formula; space group; method; magnetic moment per atom [μ_B/atom]
Nb4KrF22; P-1; r2SCAN+rVV10; 0.00
Hg3Bi2Sb2; R-3m, #166; r2SCAN+D4; 0.00